## C (No. 227), interstitial N atom, q = +1, defect density 1×10²⁰ cm⁻³, without phonon-carrier scattering
PBEsol (partly with r2SCAN force constants) + T-matrix and Boltzmann transport results
remark: the same calculation in r2SCAN missed its lab check on dopants that give free carriers; from a small supercell, whose images affect the defect strongly; the force constants are rough
phonon thermal conductivity at 200 K: 1260 W/m·K
phonon thermal conductivity at 400 K: 530 W/m·K
phonon thermal conductivity at 600 K: 434 W/m·K

## bare InP (110) surface, reaction PH2C(CH3)3(g) → PHC(CH3)3* + H* (dissociative adsorption; PHC(CH3)3 goes to the In atom and H to the P atom) at two bonded surface atoms (bare In and bare P), cell area 1.47 nm²
rev-vdW-DF2//r2SCAN+rVV10 results
remark: r2SCAN+rVV10 missed its lab check on barriers
activation energy E_a measured from the adsorbed state: 1.27 eV
saddle-point energy relative to the reactant asymptote: 0.23 eV
reverse activation energy: 1.04 eV

## C2H4 on Ni-terminated δ-Ni2Si(100), axes b < a < c
rev-vdW-DF2 results
shortest interfacial C–Ni bond, adsorbate C to surface Ni: 2.06 Å
length of the C–H bond in the adsorbed state: 1.09 Å
intramolecular C–C bond length of the adsorbed species: 1.40 Å

## ordered Ge0.25Si0.75 (No. 115), Li dopant on a Si site, chemically ordered alloy, 2g lattice site, coordination shell of 2 Si and 2 Ge with mean radius 2.38 Å
DD-RSH-CAM results
Li–Si nearest-neighbour bond length for charge 0: 2.35 Å
Δr(Li) from the lattice site, q = 0: 0.47 Å
Li–Si nearest-neighbour bond length for charge -1: 2.33 Å
Δr(Li) from the lattice site, q = -1: 0.31 Å
Li–Si nearest-neighbour bond length for charge -2: 2.35 Å
Δr(Li) from the lattice site, q = -2: 0.07 Å

## initially bare Ru(0001), after adsorbing 4.0 F per nm², removal of one surface atom as Ru(g), 0.76 nm² cell
RPBE//r2SCAN+rVV10 results
remark: not checked against measurements; an upper bound
removal energy at the easiest site found, with any ligands taken from the surface: 6.80 eV

## reaction SiCH3* → CH3* + Si* on Si-terminated TiSi(210) (axes b < c < a)
harmonic transition-state theory on optB88-vdW//rev-vdW-DF2 results
remark: the same calculation in rev-vdW-DF2 missed its lab check on barriers
log10 of the forward rate coefficient in s⁻¹ at 200 °C: 3.9
log10 of the forward rate coefficient in s⁻¹ at 300 °C: 5.6
log10 of the forward rate coefficient in s⁻¹ at 400 °C: 6.8
log10 of the site-normalized backward rate constant in s⁻¹ at unit coverages, 300 °C: 8.3

## Tl-doped Ge (Fd-3m, 6.8×10²⁰ cm⁻³, 1.56 at.% substitutional Tl), periodically repeated neutral dopants, lattice constants fixed at the undoped r2SCAN values, no SOC, L-point conduction band edge
HSE06 on r2SCAN geometries results
remark: this method missed its lab check; the band edge that is followed isn't the host's outermost in this method
theoretical carrier-induced bandgap shift at matched hole density (undoped host, uniform neutralising background): -0.015 eV

## Cl⁺ fragment ion production via e⁻ + RuFCl → RuF + Cl⁺ + 2e⁻ in the gas phase
PBE0-D3(BJ)//ωB97X-D3(BJ) results
remark: not checked against measurements
0 K thermochemical threshold energy: 17.28 eV